r2SCAN meta-GGA run on Ta4Mo5 (space group I4/mmm) finished: unit-cell parameter a = 9.651 Å, lattice parameter c = 3.203 Å, density = 13.40 g/cm³, average nearest-neighbor distance ⟨dNN⟩ = 2.746 Å, smallest interatomic separation = 2.743 Å
HSE06 hybrid DFT run on Ag6Au2Al (space group Immm) finished: electronic DOS in a window of about ±0.4 eV centered on the Fermi energy = 0.237 states/eV per atom, enthalpy of mixing ΔH_mix from the I4/mmm end members Ag8Al and Au8Al = -31.88 meV/atom
GAM run on La3IrPt2 (space group C2/m) (remark: doubtful: it includes the strain energy of another functional's geometry) finished: ΔHf = -0.62 eV/atom
PBEsol+DMFT run on MnCoGe (space group P6_3/mmc) finished: largest long-lived d-shell local moment in the paramagnetic state = 2.744 μB, highest instantaneous on-site magnetic moment of the d electrons = 3.090 μB
r2SCAN+SOC run on TiPd2Sb (space group P4/mmm), As_{Sb} defect, 1 in every 8 substituted finished: electronic DOS in a window of about ±0.4 eV centered on the Fermi energy = 0.671 states/eV per atom
r2SCAN+rVV10 run on K2VCl3F (space group Immm), (010) surface, 4.9 Å thick film (remark: not the ground state) finished: magnetization M = 0.43 Bohr magnetons per atom
BEEF-vdW run on UCuSb2 (space group P4/nmm) finished: electronic DOS in a window of about ±0.2 eV centered on the Fermi energy = 1.354 states/eV per atom, spin polarization near EF = 80.74 %, maximum spin magnetic moment on a single atom = 2.356 μB
MACE-MPA-0 (machine-learned potential) run on Cr2PdTe6 (space group P-31m) (remark: doubtful: it includes the strain energy of another functional's geometry) finished: ΔHf = -0.24 eV/atom
MACE-MPA-0 (machine-learned potential) run on ZrInTe (space group I4/mmm), (100) surface, 4.0 Å thick film finished: E_surf = 0.64 J m⁻²
MS2 run on HfSnPt2Se8 (space group P2/m), Fe_{Pt} defect (site 2 of 2), 1 in every 4 substituted (remark: doubtful: it includes the strain energy of another functional's geometry) finished: energy of substitution = 0.35 eV
r2SCAN meta-GGA run on PtRh2S4 (space group I4_1/amd), V_{S}^× defect, supercell of 28 atoms finished: electronic DOS in a window of about ±0.4 eV centered on the Fermi energy = 0.529 states/eV per atom
GGA-PBEsol run on CrCo4Ga3 (space group P4/mmm), Sn_{Ga} defect (14-fold site), doped with 16.7% tin finished: electronic DOS in a window of about ±0.4 eV centered on the Fermi energy = 0.699 states/eV per atom, total spin magnetic moment of the cell = 7.767 μB, maximum spin magnetic moment on a single atom = 1.525 μB
HSEsol run on NaLiBe2P2 (space group P-3m1), (11-20) surface, 5.5 Å film finished: ionization potential (IP) = 5.09 eV
r2SCAN+rVV10 run on NiCuAl2 (space group R3m), (11-20) surface, 6.8 Å thick film finished: work function = 4.32 eV
HSE06 hybrid DFT run on Ga2SeS, I_{Se} defect in a sheet, 1 in every 8 substituted finished: calculated largest spacing between adjacent energy levels near the Fermi level = 1.640 eV, calculated occupied-unoccupied gap = 0.776 eV, total spin magnetic moment of the cell = 1 μB, maximum spin magnetic moment on a single atom = 0.128 μB
HISS run on LaPtGa3 (space group I4mm), (100) surface, 4.3 Å thick film finished: work function = 4.19 eV
PBE0 run on Cd3MgS4 (space group Cm) finished: calculated band gap = 3.18 eV
r2SCAN meta-GGA run on Ba2EuSbO6 (space group Fm-3m), Cs substituting for Ba, 1 in 8 finished: electronic DOS in a window of about ±0.4 eV centered on the Fermi energy = 0.340 states/eV per atom, spin polarization near EF = 95.22 %, total spin magnetic moment of the cell = 23 μB, maximum spin magnetic moment on a single atom = 5.942 μB
GGA-PBEsol run on Hf3Pd5 (space group P4/mmm), (110) surface, 4.8 Å thick film finished: E_surf = 1.71 J m⁻²
AK13 run on ZnInAlTe4 (space group I-4), Tl substituting for In, 1 in 8 finished: calculated largest spacing between adjacent energy levels near the Fermi level = 1.354 eV, calculated occupied-unoccupied gap = 1.354 eV
MGGAC run on Cs2KIrH6 (space group Fm-3m), (110) surface, 9.3 Å thick film finished: calculated Eg (direct) = 2.695 eV
HSE06 hybrid DFT run on Y2Au2Bi (space group P4/mbm), (100) surface, 7.9 Å thick film (remark: doubtful: it includes the strain energy of another functional's geometry) finished: E_surf = 1.05 J m⁻²
r2SCAN meta-GGA run on FePt2, (10-10) film, about 13 Å thick, with Mn for the outermost Fe finished: work function = 4.92 eV
GGA-PBEsol run on Ti2TaGe2 (space group P4/mbm) finished: ΔHf = -0.68 eV/atom